Compound; Case; Theory; Remark; Result
interfacial C at coincident W(001)/TiN(001); 0.80 nm² of interface per solute atom, surface cell ratio 8:9, relative rotation 45°, residual TiN strain -0.2% / -0.2%; RPBE; "the same calculation in r2SCAN missed its lab check; an idealized interface, with no sites tried inside the TiN"; Rice-Wang change in work of separation per solute atom, solute on the TiN fracture surface (negative if embrittling) 2.76 eV
Cl at the coincidence-site-lattice interface Ru(0001)/β-Si₃N₄(0001); 1.58 nm² of interface per solute atom, surface cell ratio 25:3, relative rotation 30°, residual Si₃N₄ strain 2.6% / 2.6%; r²SCAN; "this method missed its lab check; an idealized interface, with no sites tried inside the Si3N4; the fracture surfaces are metastable"; ΔW_sep per solute atom (Rice-Wang), solute on the Ru fracture surface, negative for embrittlement -3.04 eV
B at the bcc W Σ19 (116)[11̄0] symmetric tilt boundary; area per solute atom of 0.62 nm²; GGA-PBEsol; only its sign in r2SCAN was checked against measurements; Rice-Wang strengthening energy per solute atom (positive = strengthening, negative = embrittling), solute in its most stable site on either fracture surface 0.15 eV
Re at the Σ11 (113)[1-10] symmetric tilt grain boundary in fcc Cu; one solute atom per 0.85 nm²; r²SCAN; only its sign was checked against measurements; "Rice-Wang strengthening energy per solute atom (positive = strengthening, negative = embrittling), solute in its most stable site on either fracture surface -0.04 eV; change in work of separation per unit area (solute at its most stable site on either fracture surface) -0.01 J m⁻²"
Zr_Cu at the (112)[11̄0] symmetric tilt grain boundary in θ-CuAl₂; area per solute atom of 0.83 nm²; r²SCAN; "not checked against measurements; may depend strongly on the coverage; the fracture surfaces are metastable"; "effect of solute on work of separation, per solute atom, Rice-Wang (positive = cohesion-enhancing, negative = embrittling), without solute rearrangement to other surface sites 0.15 eV; Δ(2γ_int), solute left at its as-cleaved site 0.03 J m⁻²; surface binding energy of the solute with respect to a substitutional site in bulk CuAl₂, solute left in place on cleavage, negative for binding -1.86 eV"
NiAl (CsCl prototype), Σ5 (210)[001] symmetric tilt GB, Mn on Ni site; area per solute atom of 0.73 nm²; GGA-PBEsol; not checked against measurements; Rice-Wang strengthening energy per solute atom (positive = strengthening, negative = embrittling), solute in its most stable site on either fracture surface -0.49 eV
Mo in place of Al at the Σ11 (113)[11̄0] symmetric tilt boundary of an L1_2 Al₃Sc bicrystal; area per solute atom of 1.11 nm²; RPBE; not checked against measurements; Rice-Wang strengthening energy per solute atom (positive = strengthening, negative = embrittling), solute in its most stable site on either fracture surface 0.26 eV
Hf at the coincidence heterointerface formed by Ta-terminated trigonal Ta₂N(0001) and Cu(111); 0.72 nm² of interface per solute atom, surface cell ratio 13:9, relative rotation 13.9°, residual Ta₂N strain -1.2% / -1.2%; GGA-PBEsol; "the same calculation in r2SCAN missed its lab check; an idealized interface, with no sites tried inside the Ta2N; the conductor would break within itself first"; ΔW_sep per solute atom (Rice-Wang), solute on the Cu fracture surface, negative for embrittlement 0.07 eV
Cu replacing Si at the coincidence heterointerface of CoSi(001) in the B20 structure and the Ti-terminated (111) face of TiN; 1.15 nm² of interface per solute atom, surface cell ratio 6:15, relative rotation 0°, residual TiN strain 1.5% / -2.4%; r²SCAN; "this method missed its lab check; an idealized interface, with no sites tried inside the TiN; r2SCAN probably overstates its magnetism; the host has moments that may be an artifact; the interface was relaxed in a higher electronic state; the conductor would break within itself first"; "Rice-Wang change in work of separation per solute atom, solute on the CoSi fracture surface (negative if embrittling) 0.60 eV; change in work of separation per unit area, solute on the CoSi fracture surface 0.08 J m⁻²"
bcc Mo Σ3 (112)[11̄0] symmetric tilt grain boundary containing As solute; area per solute atom of 0.73 nm²; GGA-PBEsol; only its sign in r2SCAN was checked against measurements; Rice-Wang strengthening energy per solute atom (positive = strengthening, negative = embrittling), solute in its most stable site on either fracture surface -2.29 eV
atom of molybdenum in place of silicon at the coincidence boundary between Si-terminated (111) CoSi₂ and Ta-terminated (0001) TaN of the WC structure type; 0.86 nm² of interface per solute atom, surface cell ratio 7:12, relative rotation 10.9°, residual TaN strain -2.2% / -2.2%; GGA-PBEsol; "the same calculation in r2SCAN missed its lab check; an idealized interface, with no sites tried inside the TaN; may depend strongly on the coverage; the conductor would break within itself first"; Rice-Wang change in work of separation per solute atom, solute on the CoSi₂ fracture surface (negative if embrittling) 0.27 eV
Ti-substituted Si site at the coincidence heterointerface of Si-terminated CoSi₂(111) with two-layer graphene; one solute atom per 1.10 nm², matched at 3:7 surface cells, rotated by 10.9°, graphene strained by 0.1% and 0.1%; rev-vdW-DF2; "the same calculation in r2SCAN missed its lab check; an idealized interface, with no sites tried inside the graphene"; Rice-Wang change in work of separation per solute atom, solute on the CoSi₂ fracture surface (negative if embrittling) 0.01 eV
Ru at the Mo(110)/Ti(0001) coincidence interface; A = 1.05 nm² per solute, coincidence lattice of 15:14 surface meshes, azimuthal rotation 0.4°, Ti strained by 1.4% and -0.6%; RPBE; "the same calculation in r2SCAN missed its lab check; an idealized interface, with no sites tried inside the Ti; the partner has distorted; may depend strongly on the coverage; a lower, rearranged form isn't counted; the host has moments that may be an artifact"; ΔW_sep per solute atom (Rice-Wang), solute on the Mo fracture surface, negative for embrittlement 1.57 eV
interstitial F at the RuAl(110)/Ti(0001) coincidence interface; A = 1.26 nm² per solute, coincidence lattice of 10:18 surface meshes, azimuthal rotation 5.3°, Ti strained by -2.2% and -4.2%; GGA-PBEsol; "the same calculation in r2SCAN missed its lab check; an idealized interface, with no sites tried inside the Ti; a lower, rearranged form isn't counted; the conductor would break within itself first"; Rice-Wang change in work of separation per solute atom, solute on the RuAl fracture surface (negative if embrittling) -0.30 eV
tungsten at the coincidence-lattice interface of iridium (111) with the tantalum-terminated (0001) face of WC-type TaN; 1.02 nm² of interface per solute atom, surface cell ratio 16:13, relative rotation 13.9°, residual TaN strain 2.7% / 2.7%; r²SCAN; "this method missed its lab check; an idealized interface, with no sites tried inside the TaN; the host has moments that may be an artifact; the conductor would break within itself first"; "ΔW_sep per solute atom (Rice-Wang), solute on the Ir fracture surface, negative for embrittlement -0.39 eV; Δ(2γ_int), solute on the Ir fracture surface -0.06 J m⁻²"
ruthenium substituted on a Si site at the CSL interface between C54-type TiSi₂(001) and Ti-terminated TiN(111); one solute atom per 1.38 nm², matched at 7:19 surface cells, rotated by 4.2°, TiN strained by -3.1% and -3.6%, with a the shortest axis and c the longest; r²SCAN; "this method missed its lab check; an idealized interface, with no sites tried inside the TiN; may depend strongly on the coverage; the host has moments that may be an artifact; the interface was relaxed in a higher electronic state; the conductor would break within itself first"; "Rice-Wang change in work of separation per solute atom, solute on the TiSi₂ fracture surface (negative if embrittling) 0.12 eV; change in work of separation per unit area, solute on the TiSi₂ fracture surface 0.01 J m⁻²"
Ni at the coincidence interface of Rh(111) with β-Si3N4(0001); one solute atom per 1.56 nm², matched at 25:3 surface cells, rotated by 30°, Si3N4 strained by 2% and 2%; RPBE; "the same calculation in r2SCAN missed its lab check; an idealized interface, with no sites tried inside the Si3N4; the fracture surfaces are metastable; includes a transfer of charge that parted faces wouldn't have"; Rice-Wang change in work of separation per solute atom, solute on the Si₃N₄ fracture surface (negative if embrittling) 0.81 eV
interfacial Zn at coincident Cu(001)/TiN(001); 0.83 nm² of interface per solute atom, surface cell ratio 13:9, relative rotation 33.7°, residual TiN strain 1.5% / 1.5%; RPBE; "the same calculation in r2SCAN missed its lab check; an idealized interface, with no sites tried inside the TiN"; ΔW_sep per solute atom (Rice-Wang), solute on the Cu fracture surface, negative for embrittlement -0.24 eV
Ir at the Cu(111)/Ru(0001) coincidence interface; A = 0.72 nm² per solute, coincidence lattice of 13:12 surface meshes, azimuthal rotation 16.1°, Ru strained by -2.7% and -2.7%; GGA-PBEsol; "the same calculation in r2SCAN missed its lab check; an idealized interface, with no sites tried inside the Ru; the conductor would break within itself first"; ΔW_sep per solute atom (Rice-Wang), solute on the Ru fracture surface, negative for embrittlement 1.56 eV
Sb_Si at the NiSi₂(111)/3C-SiC(111) coincidence interface with Si termination on both sides; 1.13 nm² of interface per solute atom, surface cell ratio 9:13, relative rotation 13.9°, residual SiC strain 2.9% / 2.9%; r²SCAN; "this method missed its lab check; an idealized interface, with no sites tried inside the SiC; the conductor would break within itself first"; "Rice-Wang change in work of separation per solute atom, solute on the NiSi₂ fracture surface (negative if embrittling) -1.65 eV; change in work of separation per unit area, solute on the NiSi₂ fracture surface -0.23 J m⁻²"
Cr at the hcp Ru Σ13 (314̄0)[0001] symmetric tilt boundary; area per solute atom of 0.83 nm²; r²SCAN; "only its sign was checked against measurements; the host has moments that may be an artifact"; "Rice-Wang strengthening energy per solute atom (positive = strengthening, negative = embrittling), solute in its most stable site on either fracture surface -0.31 eV; change in work of separation per unit area (solute at its most stable site on either fracture surface) -0.06 J m⁻²"
F at the coincidence interface of Ir(111) with β-Si3N4(0001); one solute atom per 1.60 nm², matched at 25:3 surface cells, rotated by 30°, Si3N4 strained by 3.2% and 3.2%; GGA-PBEsol; "the same calculation in r2SCAN missed its lab check; an idealized interface, with no sites tried inside the Si3N4; the fracture surfaces are metastable; includes a transfer of charge that parted faces wouldn't have"; Rice-Wang change in work of separation per solute atom, solute on the Si₃N₄ fracture surface (negative if embrittling) -1.87 eV
interstitial C at the coincidence interface of IrAl(110) with O-terminated α-quartz SiO2(0001); one solute atom per 1.27 nm², matched at 10:6 surface cells, rotated by 0°, SiO2 strained by 1.4% and -0.6%; r²SCAN; "this method missed its lab check; an idealized interface, with no sites tried inside the SiO2; the partner has distorted; the host has moments that may be an artifact; the conductor would break within itself first; the fracture surfaces are metastable; the bare oxygen-rich face may have a lower form"; "Rice-Wang change in work of separation per solute atom, solute on the IrAl fracture surface (negative if embrittling) 0.68 eV; change in work of separation per unit area, solute on the IrAl fracture surface 0.09 J m⁻²"
B substituting for Si at the tetragonal MoSi₂(110)/N-terminated WC-type TaN(0001) coincidence interface; 0.71 nm² of interface per solute atom, surface cell ratio 4:9, relative rotation 0.1°, residual TaN strain 2.8% / 2.5%; GGA-PBEsol; "the same calculation in r2SCAN missed its lab check; an idealized interface, with no sites tried inside the TaN; the fracture surfaces are metastable"; Rice-Wang change in work of separation per solute atom, solute on the TaN fracture surface (negative if embrittling) -0.37 eV